| crystal | case | theory | remark | adsorption energy (negative if bound) [eV] |
|---|---|---|---|---|
| C2H6(ads) on clean Pd(111) | molecular adsorption, coverage 0.95 nm⁻² | rev-vdW-DF2 | the same calculation in r2SCAN+rVV10 missed its lab check | -0.31 |